Compound	Case	Functional	Calculated gap between filled and empty levels [eV]
C40 WSi2	Sn-on-Si substitution (Sn_Si), 2.78% Sn	r²SCAN	0.074